An O atom (bonded to 1 In, 1 Ga and 1 Zn; 2.40 Å from the defect) at interstitial H (charge +1; as a hydroxyl; nearest metals In at 2.6 Å, Zn at 2.7 Å, In at 2.8 Å, Zn at 2.9 Å and In at 3.0 Å) in amorphous In-Ga-Zn-O (In:Ga:Zn = 1:2:1) was studied in r2SCAN (remark: such values missed their lab check; a learned potential made the glass; the sign means little, as η is near 1), where its ¹⁷O C_Q equals -3.46 MHz and its EFG asymmetry parameter η equals 0.99.

gaseous HfCl3(OPh) (name: trichloro(phenoxo)hafnium) was studied in binary-encounter-Bethe (BEB) theory on G0W0 levels//ωB97X-D3(BJ) (remark: not checked against measurements), where its total electron-impact ionization cross section at 10 eV equals 0.201 Å², its total electron-impact ionization cross section at 12 eV equals 0.866 Å², its total electron-impact ionization cross section at 15 eV equals 4.17 Å², its total electron-impact ionization cross section at 20 eV equals 10.8 Å², its total electron-impact ionization cross section at 30 eV equals 20.0 Å² and its total electron-impact ionization cross section at 50 eV equals 27.3 Å².

Within r2SCAN+rVV10//rev-vdW-DF2, the sublimation Ag4(C6H14PSSe)4(s) → Ag4(C6H14PSSe)4(g) (C6H14PSSe has SMILES CC(C)P(=S)([Se-])C(C)C) (molecular crystal, space group P21/c, 4 formula units per primitive cell, an ordered model of a disordered crystal) (remark: the same calculation in rev-vdW-DF2 missed its lab check on differences between like compounds) is found to have a static sublimation energy without vibrational contributions of 255.7 kJ/mol and a sublimation enthalpy at 298 K from the static energy with a −2RT correction of 250.8 kJ/mol.

the reaction AlH(EtCp)* → Al(EtCp)* + H* on Al-terminated NiAl(100) was studied in r2SCAN+rVV10//rev-vdW-DF2 (remark: the same calculation in rev-vdW-DF2 missed its lab check; an adsorbate's ring lies on the surface, and has nearly left its metal), where its activation energy from the adsorbed reactant equals 0.69 eV.